sinoite (Si<sub>2</sub>N<sub>2</sub>O), C substitutional on N adjacent to N on the O site, charge +1, spin 1/2, about C1 symmetry, nucleus: Si with 4 N at 1.69 to 1.87 Å, 1.87 Å from the atom with the most spin / r2SCAN on HSE06 geometries (remark: the isotropic part lacks core polarization) / A<sub>iso</sub>(²⁹Si) 16.2 MHz / b(²⁹Si) (A∥ = a + 2b) -0.69 MHz
diamond cubic Si (Fd-3m), Se on Si's site next to interstitial O, charge +1, spin 1/2, about Cs symmetry, nucleus: Si with 4 Si at 2.35 to 2.36 Å, 5.83 Å from the atom with the most spin, mean of 2 alike / PBEsol on HSE06 geometries (remark: probably depends on the cell's size; the isotropic part lacks core polarization) / A<sub>iso</sub>(²⁹Si) -19.6 MHz / b(²⁹Si) (A∥ = a + 2b) -0.57 MHz
alpha-quartz SiO<sub>2</sub> (P3<sub>2</sub>21, No. 154), N substitutional on O adjacent to Li in an interstitial position, charge -1, spin 1/2, about C1 symmetry, nucleus: Si with 4 O at 1.60 to 1.62 Å, 3.14 Å from the atom with the most spin / HSE06 (remark: this charge is never the stable one; the isotropic part lacks core polarization) / A<sub>iso</sub>(²⁹Si) -29.2 MHz / b(²⁹Si) (A∥ = a + 2b) -1.34 MHz
zinc-blende Si<sub>0.5</sub>Ge<sub>0.5</sub>, Co substitutional on Si, an ordered alloy, charge -1, spin 1, about Cs symmetry, nucleus: Si with 4 Ge at 2.39 to 2.41 Å, 3.93 Å from the atom with the most spin, mean of 4 alike / DD-PBE0 on HSE06 geometries (remark: the isotropic part lacks core polarization) / A<sub>iso</sub>(²⁹Si) -10.0 MHz / b(²⁹Si) (A∥ = a + 2b) -1.32 MHz